Simulation summary

delafossite CuGaO2 (space group R-3m), point defect Mo_Cu, x_Mo = 25% | DFT (PBEsol) (remark: doubtful: the moment doesn't fit the electron count, so bands are partly filled on this k-mesh) | theoretical gap between filled and empty levels 0.000 eV